According to a mean-field microkinetic model on r2SCAN+rVV10//rev-vdW-DF2 (worse than guessing on published processes), thermal ALD of CoSi2 on Co/Si-terminated CoSi2(110) from Co2(CO)8, then SiH2Cl2 (doses: 10 Pa for 2 s then 100 Pa for 10 s, with 5 s purges) (remark: this model missed its lab check; growth from the precursor alone may be false; the model has no sink for the precursor's carbon, so any that stays limits growth; some by-products' volatility is assumed; saturation is unsure, as dense layers rebuild the surface; self-limited growth, with solid SiC favoured; the amount may depend on the film's assumed reach; growth that counts as self-limited may still rise with the dose) has a net areal density of Co atoms added per cycle at 200 °C of 5.9 atoms/nm² and a net areal density of Si atoms added per cycle at 200 °C of 8.3 atoms/nm². At the level of a mean-field microkinetic model on RPBE//rev-vdW-DF2 (worse than guessing on published processes), thermal ALD of Co on Co(0001) from Co(tmeda)Cl2, then H2O2 (doses: 10 Pa for 2 s then 100 Pa for 10 s, with 5 s purges, tmeda: tetramethylethylenediamine) (remark: this model missed its lab check; the model has no sink for the precursor's carbon, so any that stays limits growth; no growth of Co; that may be false, as this functional puts deposition too far uphill) shows a net areal density of Co atoms added per cycle at 100 °C of 0.00 atoms/nm² and a net areal density of Co atoms added per cycle at 200 °C of 0.00 atoms/nm².